Calculated properties

rock-salt magnesium oxide, Sb-for-Mg substitution, defect charge +3, carrier-phonon scattering not included / PBEsol (partly with r2SCAN force constants) + T-matrix and Boltzmann transport (remark: the same calculation in r2SCAN missed its lab check on dopants that give free carriers; the defect's scattering is probably a little low) / lattice heat conductivity for 1 × 10¹⁷ defects per cubic centimetre at 300 K: 54.2 W/m-K / lattice thermal conductivity κ_L (300 K, 1e18 defects/cm³): 53.9 W/m-K / κ_lat(300 K) at a defect concentration of 1×10¹⁹ cm⁻³: 50.9 W/m-K / lattice thermal conductivity κ_L (300 K, 1e20 defects/cm³): 35.9 W/m-K / k_L (300 K, defect conc. 1e21 cm⁻³): 14.3 W/m-K
monoclinic HfO2 (P21/c), averaged over directions / PBEsol (partly with r2SCAN force constants) + Boltzmann transport (3- and 4-phonon and isotope scattering) (remark: not checked against measurements; the host's anharmonic force constants fit less well than usual) / lattice contribution to thermal conductivity at 300 K including boundary scattering with L_b = 20 nm: 5.37 W/m-K / lattice contribution to thermal conductivity at 300 K including boundary scattering with L_b = 100 nm: 8.50 W/m-K / lattice contribution to thermal conductivity at 300 K including boundary scattering with L_b = 1000 nm: 11.8 W/m-K
α-gallium nitride, Ru-for-Ga substitution, direction-averaged, q = +1, n_def = 1e20 cm⁻³, carrier-phonon scattering not included / PBEsol (partly with r2SCAN force constants) + T-matrix and Boltzmann transport (remark: the same calculation in r2SCAN missed its lab check on dopants that give free carriers; from a small supercell, whose images affect the defect strongly) / lattice thermal conductivity κ_L at 300 K in the mass-only approximation for defect scattering: 182 W/m-K
4H-silicon carbide, P-for-C substitution, 4H, C(k) site, q = +1, free-carrier scattering neglected, directionally averaged / r2SCAN + T-matrix and Boltzmann transport (remark: this method missed its lab check on dopants that give free carriers; the defect's scattering is probably a little low) / lattice heat conductivity for 1 × 10¹⁷ defects per cubic centimetre at 300 K: 428 W/m-K / lattice thermal conductivity κ_L (300 K, 1e18 defects/cm³): 424 W/m-K / κ_lat(300 K) at a defect concentration of 1×10¹⁹ cm⁻³: 394 W/m-K / lattice thermal conductivity κ_L (300 K, 1e20 defects/cm³): 291 W/m-K / k_L (300 K, defect conc. 1e21 cm⁻³): 159 W/m-K
B4 zinc oxide, Bi-for-Zn substitution, +1 charge state, 1 × 10²⁰ defects per cm³, excluding phonon scattering by free carriers / HSE06 (partly with r2SCAN force constants) + T-matrix and Boltzmann transport (remark: the same calculation in r2SCAN missed its lab check on dopants that give free carriers; the defect's scattering is probably a little low) / phonon thermal conductivity normal to the c-axis at 300 K: 24.0 W/m-K / c-axis lattice thermal conductivity κ_L at 300 K: 25.9 W/m-K
diamond (carbon), substitutional Mo dopant, charge state +1, 1 unpaired electron, free-carrier scattering neglected, defect concentration 1 × 10²⁰ cm⁻³ / r2SCAN + T-matrix and Boltzmann transport (remark: this method missed its lab check on dopants that give free carriers; leaves out scattering by the defect's spin or reorientation; rough, as its electronic state depends on the k-points) / lattice thermal conductivity κ_L at 300 K in the mass-only approximation for defect scattering: 553 W/m-K / LTC at 300 K with the defect modelled solely by changes in interatomic force constants: 424 W/m-K
ZB indium arsenide, Mg-for-In substitution, -1 charge state, 1 × 10²⁰ defects per cm³, excluding phonon scattering by free carriers / PBEsol (partly with r2SCAN force constants) + T-matrix and Boltzmann transport (remark: the same calculation in r2SCAN missed its lab check on dopants that give free carriers; the defect's scattering is probably a little low; the change in the bonds probably reaches beyond the atoms calculated; the host's gap nearly or wholly closes in this functional) / LTC at 300 K with the defect modelled solely by changes in interatomic force constants: 16.6 W/m-K
wurtzite aluminum nitride, Be-for-Al substitution, direction-averaged, q = -1, n_def = 1e20 cm⁻³, carrier-phonon scattering not included / HSE06 (partly with r2SCAN force constants) + T-matrix and Boltzmann transport (remark: the same calculation in r2SCAN missed its lab check on dopants that give free carriers) / lattice thermal conductivity κ_L at 300 K in the mass-only approximation for defect scattering: 288 W/m-K
β-gallium oxide (C2/m), P-for-Ga substitution, tetrahedral Ga position, defect charge +2, defect conc. 1E20/cm³, carrier–phonon scattering omitted, directional avg. / PBEsol (partly with r2SCAN force constants) + T-matrix and Boltzmann transport (remark: the same calculation in r2SCAN missed its lab check on dopants that give free carriers) / lattice thermal conductivity κ_L at 300 K in the mass-only approximation for defect scattering: 16.5 W/m-K
α-Al2O3 (R-3c), Bi on Al's site, neutral, 1e20 defects/cm³, averaged over directions / PBEsol (partly with r2SCAN force constants) + T-matrix and Boltzmann transport (remark: the same calculation in r2SCAN missed its lab check; may not be converged in the phonon mesh) / lattice thermal conductivity κ_L at 300 K in the mass-only approximation for defect scattering: 25.5 W/m-K / LTC at 300 K with the defect modelled solely by changes in interatomic force constants: 29.2 W/m-K
rutile germanium dioxide (P4_2/mnm), Sb-for-Ge substitution, +1 charge state, excluding phonon scattering by free carriers, isotropic average / HSE06 (partly with r2SCAN force constants) + T-matrix and Boltzmann transport (remark: the same calculation in r2SCAN missed its lab check on dopants that give free carriers; the defect's scattering is probably a little low) / lattice heat conductivity for 1 × 10¹⁷ defects per cubic centimetre at 300 K: 52.5 W/m-K / lattice thermal conductivity κ_L (300 K, 1e18 defects/cm³): 52.4 W/m-K / κ_lat(300 K) at a defect concentration of 1×10¹⁹ cm⁻³: 51.9 W/m-K / lattice thermal conductivity κ_L (300 K, 1e20 defects/cm³): 48.1 W/m-K / k_L (300 K, defect conc. 1e21 cm⁻³): 32.8 W/m-K
indium gallium zinc oxide (R3m), B-for-In substitution, ordered host, q = 0, B relaxes off-site to an interstitial-like position next to a vacancy, isotropic average / PBEsol (partly with r2SCAN force constants) + T-matrix and Boltzmann transport (remark: the same calculation in r2SCAN missed its lab check; the real, disordered material conducts heat much less well) / lattice heat conductivity for 1 × 10¹⁷ defects per cubic centimetre at 300 K: 23.2 W/m-K / lattice thermal conductivity κ_L (300 K, 1e18 defects/cm³): 23.1 W/m-K / κ_lat(300 K) at a defect concentration of 1×10¹⁹ cm⁻³: 21.8 W/m-K / lattice thermal conductivity κ_L (300 K, 1e20 defects/cm³): 16.0 W/m-K / k_L (300 K, defect conc. 1e21 cm⁻³): 7.40 W/m-K
rutile tin dioxide, In-for-Sn substitution, direction-averaged, q = -1, n_def = 1e20 cm⁻³, carrier-phonon scattering not included / PBEsol (partly with r2SCAN force constants) + T-matrix and Boltzmann transport (remark: the same calculation in r2SCAN missed its lab check on dopants that give free carriers) / lattice thermal conductivity κ_L at 300 K in the mass-only approximation for defect scattering: 38.3 W/m-K
zinc-blende AlP (F-43m), Sb on Al's site, charge +2, no free-carrier scattering, 1e20 defects/cm³ / PBEsol (partly with r2SCAN force constants) + T-matrix and Boltzmann transport (remark: the same calculation in r2SCAN missed its lab check on dopants that give free carriers; the defect's scattering is probably a little low) / LTC at 300 K with the defect modelled solely by changes in interatomic force constants: 69.0 W/m-K
silicon-I, substitutional Zn dopant, defect charge -2, carrier-phonon scattering not included / r2SCAN + T-matrix and Boltzmann transport (remark: this method missed its lab check on dopants that give free carriers) / lattice heat conductivity for 1 × 10¹⁷ defects per cubic centimetre at 300 K: 164 W/m-K / lattice thermal conductivity κ_L (300 K, 1e18 defects/cm³): 161 W/m-K / κ_lat(300 K) at a defect concentration of 1×10¹⁹ cm⁻³: 141 W/m-K / lattice thermal conductivity κ_L (300 K, 1e20 defects/cm³): 89.3 W/m-K / k_L (300 K, defect conc. 1e21 cm⁻³): 37.7 W/m-K
diamond-cubic germanium (Fd-3m), Li interstitial defect, +1 charge state, 1 × 10²⁰ defects per cm³, excluding phonon scattering by free carriers / r2SCAN + T-matrix and Boltzmann transport (remark: this method missed its lab check on dopants that give free carriers) / lattice contribution to thermal conductivity at 300 K including boundary scattering with L_b = 20 nm: 7.65 W/m-K / lattice contribution to thermal conductivity at 300 K including boundary scattering with L_b = 100 nm: 16.9 W/m-K / lattice contribution to thermal conductivity at 300 K including boundary scattering with L_b = 1000 nm: 32.2 W/m-K
3C-gallium phosphide, Cl-for-P substitution, +2 charge state, 1 × 10²⁰ defects per cm³, excluding phonon scattering by free carriers / PBEsol (partly with r2SCAN force constants) + T-matrix and Boltzmann transport (remark: the same calculation in r2SCAN missed its lab check on dopants that give free carriers) / lattice thermal conductivity κ_L at 300 K in the mass-only approximation for defect scattering: 96.3 W/m-K
zinc-blende GaAs (F-43m), Sn on As's site, charge -1, no free-carrier scattering / PBEsol (partly with r2SCAN force constants) + T-matrix and Boltzmann transport (remark: the same calculation in r2SCAN missed its lab check on dopants that give free carriers; the defect's scattering is probably a little low) / lattice heat conductivity for 1 × 10¹⁷ defects per cubic centimetre at 300 K: 35.9 W/m-K / lattice thermal conductivity κ_L (300 K, 1e18 defects/cm³): 35.7 W/m-K / κ_lat(300 K) at a defect concentration of 1×10¹⁹ cm⁻³: 33.8 W/m-K / lattice thermal conductivity κ_L (300 K, 1e20 defects/cm³): 26.1 W/m-K / k_L (300 K, defect conc. 1e21 cm⁻³): 14.7 W/m-K
beta-silicon nitride (P6_3/m), Fe-for-Si substitution, orientation-averaged, defect charge -2, spin moment 4 μ_B, neglecting scattering by free electrons and holes / r2SCAN + T-matrix and Boltzmann transport (remark: this method missed its lab check on dopants that give free carriers; the defect's scattering is probably a little low; leaves out scattering by the defect's spin or reorientation; may not be converged in the phonon mesh; this method makes the pure crystal's conductivity far too high) / lattice heat conductivity for 1 × 10¹⁷ defects per cubic centimetre at 300 K: 204 W/m-K / lattice thermal conductivity κ_L (300 K, 1e18 defects/cm³): 194 W/m-K / κ_lat(300 K) at a defect concentration of 1×10¹⁹ cm⁻³: 146 W/m-K / lattice thermal conductivity κ_L (300 K, 1e20 defects/cm³): 66.7 W/m-K
cubic boron arsenide (F-43m), Cu interstitial defect, +1 charge state, 1 × 10²⁰ defects per cm³, excluding phonon scattering by free carriers / r2SCAN + T-matrix and Boltzmann transport (remark: this method missed its lab check on dopants that give free carriers) / lattice contribution to thermal conductivity at 300 K including boundary scattering with L_b = 20 nm: 19.3 W/m-K / lattice contribution to thermal conductivity at 300 K including boundary scattering with L_b = 100 nm: 51.4 W/m-K / lattice contribution to thermal conductivity at 300 K including boundary scattering with L_b = 1000 nm: 97.1 W/m-K
cubic aluminum arsenide, Ge-for-Al substitution, defect charge +1, carrier-phonon scattering not included / HSE06 (partly with r2SCAN force constants) + T-matrix and Boltzmann transport (remark: the same calculation in r2SCAN missed its lab check on dopants that give free carriers; the defect's scattering is probably a little low) / lattice heat conductivity for 1 × 10¹⁷ defects per cubic centimetre at 300 K: 100 W/m-K / lattice thermal conductivity κ_L (300 K, 1e18 defects/cm³): 99.2 W/m-K / κ_lat(300 K) at a defect concentration of 1×10¹⁹ cm⁻³: 92.4 W/m-K / lattice thermal conductivity κ_L (300 K, 1e20 defects/cm³): 61.4 W/m-K / k_L (300 K, defect conc. 1e21 cm⁻³): 25.0 W/m-K
bixbyite indium oxide, Mg-for-In substitution, indium site of C2 point symmetry, charge q = -1, scattering from mobile carriers omitted, [defect] = 1 × 10²⁶ m⁻³ / r2SCAN + T-matrix and Boltzmann transport (remark: this method missed its lab check on dopants that give free carriers) / lattice thermal conductivity κ_L at 300 K in the mass-only approximation for defect scattering: 12.9 W/m-K
zinc-blende GeSi, H interstitial defect, ordered model, q = +1, without phonon-carrier scattering / PBEsol (partly with r2SCAN force constants) + T-matrix and Boltzmann transport (remark: the same calculation in r2SCAN missed its lab check on dopants that give free carriers; the real, disordered material conducts heat much less well; rough, as an atom is too loosely held to be harmonic) / lattice heat conductivity for 1 × 10¹⁷ defects per cubic centimetre at 300 K: 108 W/m-K / lattice thermal conductivity κ_L (300 K, 1e18 defects/cm³): 106 W/m-K / κ_lat(300 K) at a defect concentration of 1×10¹⁹ cm⁻³: 95.0 W/m-K / lattice thermal conductivity κ_L (300 K, 1e20 defects/cm³): 66.6 W/m-K / k_L (300 K, defect conc. 1e21 cm⁻³): 33.8 W/m-K